Task: estimate the rev-vdW-DF2 result for Ru(CO)4 on Ru(0001) with 3.9 preadsorbed H atoms per nm² (surface cell area 1.02 nm²) (remark: a ligand is bound by another atom than usual; an adsorbed state may be short-lived; the search may have missed a lower arrangement of the layer).
Answer: shortest bond from adsorbate Ru to surface Ru 2.63 Å, shortest bond from adsorbate C to surface Ru 2.09 Å, shortest bond from adsorbate O to surface Ru 2.20 Å, longest Ru-C bond length within the adsorbate 2.01 Å, longest C-O bond length within the adsorbate 1.25 Å and Ru-O bond length within the adsorbate 2.32 Å

Q: What does r2SCAN+rVV10 give for atomic O adsorbed on hydroxylated α-Al2O3(1-102), with 4.1 terminal OH and 4.1 bridging OH per nm² (adsorbate loading of 0.82 per nm²) (remark: a bond of the surface opens)?
A: The deformation energy of the surface is 1.65 eV, the interaction energy of the deformed adsorbate and surface is -4.17 eV, the nonlocal dispersion term of the adsorption energy is -0.12 eV, the zero-point energy change on adsorption is 0.09 eV and the highest harmonic wavenumber of the adsorbate is 906 cm-1.

Q: What does HSE06 on r2SCAN geometries give for a Ga atom (bonded to 4 O at 1.87 to 1.93 Å) in a-InGaZnO (In:Ga:Zn = 2:1:1) (pristine, quenched model 3) (remark: such values missed their lab check; a learned potential made the glass)?
A: The quadrupole coupling C_Q of ⁷¹Ga is 27.3 MHz.

Q: What does PBE0-D3(BJ)/SMD//B3LYP-D4 with 12 explicit outer waters give for the equilibrium [CdCl2(H2O)4](aq) + Cl⁻(aq) ⇌ [CdCl3(H2O)3]⁻(aq) + H2O (remark: the same calculation in ωB97M-V/SMD missed its lab check; the method's mean absolute error on like measurements is 2.2 log units)?
A: The log10 of the binding constant at 25 °C is 1.4.

Task: estimate the r2SCAN result for S at the asymmetric 60° grain boundary (-9 3 4)/(-5 -1 20) in C11b MoSi2 (lowest-energy configuration from the search, coverage 3.32 nm⁻²) (remark: the solute changed the boundary's structure; a lower structure may exist).
Answer: shortest S-Si distance 2.27 Å and mean Voronoi volume of the S solute atoms 17.9 Å³

Q: What does HSE06 give for Sr2Bi3 in Pnna (r2SCAN structure, axes c < b < a) (remark: without dispersion, so weakly bound layers or chains may lie too far apart)?
A: The product ρλ of resistivity and mean free path (constant mean free path, along a) is 139 ×10⁻¹⁶ Ω m², the product ρλ of resistivity and mean free path (constant mean free path, along b) is 29.9 ×10⁻¹⁶ Ω m², the product ρλ of resistivity and mean free path (constant mean free path, along c) is 32.3 ×10⁻¹⁶ Ω m² and the product ρλ of resistivity and mean free path (constant mean free path, from the conductivity's mean over directions) is 42.0 ×10⁻¹⁶ Ω m².

Task: estimate the optB88-vdW//r2SCAN+rVV10 result for the reaction Hf(NMe2)4 → C8H23HfN4* + H* (by C-H scission; Hf(NMe2)4 = tetrakis(dimethylamido)hafnium) at a full inhibitor layer of trimethoxy(propyl)silane (bound by Si(nPr)(OMe)3 → SiC6H15O3* + ½ H2; 1.8 per nm²), less one molecule per cell, on bare Pt(111) (1.67 nm² cell) (remark: not checked against measurements).
Answer: transition-state energy (relative to the separated reactants) -2.15 eV, activation barrier (from the adsorbed state) 0.95 eV, shift of the transition-state energy by the inhibitor (inhibited less uninhibited surface, each at its best site) 0.76 eV and reaction energy (from the separated reactants to the adsorbed products) -2.99 eV

Task: estimate the scalar-relativistic LDA result for an isolated neutral Cd–Cd atom pair (lowest state found, referenced to the free atoms) (remark: not checked against measurements).
Answer: interaction energy (2.4 Å apart) 0.443 eV, interaction energy (2.6 Å apart) 0.010 eV, interaction energy (2.8 Å apart) -0.163 eV and interaction energy (3 Å apart) -0.217 eV